Si(100)-(2×1), with one H on each dimer atom, reaction Si-H* + SiMe3(NEt2) → Si-SiMe3* + HNEt2 (ligand exchange on a hydrogen-ended surface), 1.18 nm² cell / r2SCAN+rVV10 / ΔZPE‡ (transition state minus adsorbed state): 0.10 eV / zero-point energy correction to the transition-state energy relative to the separated reactants: 0.10 eV / change in the pre-reaction adsorption energy on including ZPE: 0.00 eV / difference in zero-point energy between the separated products and the separated reactants (products minus reactants): 0.12 eV
low-cristobalite SiO2(101) with 4.9 single silanol groups per square nanometre, reaction O-SiH(NMe2)2* + O3 → O-Si(NMe2)2(OOOH)* (oxidant's insertion; following O-H* + SiH(NMe2)3 → O-SiH(NMe2)2* + HNMe2; the grafted Si is bonded to one O of the surface), 1.63 nm² surface cell / r2SCAN+rVV10 / ΔZPE‡ (transition state minus adsorbed state): -0.12 eV / zero-point energy correction to the transition-state energy relative to the separated reactants: -0.07 eV / change in the pre-reaction adsorption energy on including ZPE: 0.05 eV / ΔE_ZPE of the product state, referenced to the separated reactants: 0.18 eV